According to r²SCAN, an O atom (bonded to 1 In and 3 Zn; 3.12 Å from the defect) (the higher in coupling of 2 such) at an O vacancy (charge 0; the missing O was bonded to 3 In; nearest metals In at 1.8 Å, In at 1.9 Å, In at 2.3 Å, Zn at 3.1 Å and Zn at 3.2 Å) in amorphous In-Zn oxide (In:Zn = 1:5) (remark: such values missed their lab check; a learned potential made the glass; the sign means little, as η is near 1) has a nuclear quadrupole coupling constant C_Q of ¹⁷O of 2.51 MHz and an EFG tensor asymmetry of 0.96.